Computed values

## SrAlCmO₄ [I4mm, no. 107]
r2SCAN+SOC results
magnetic anisotropy constant: 1.49 MJ/m³
magnetic anisotropy energy: 0.80 meV per magnetic atom

## Cr₂Ni₉Ge [P4/mmm, no. 123]
r2SCAN+SOC results
magnetic anisotropy constant: 0.17 MJ/m³
magnetic anisotropy energy: 0.069 meV per magnetic atom
magnetic anisotropy field: 0.85 T
magnetic hardness parameter: 0.93
bound on the energy product: 49 kJ/m³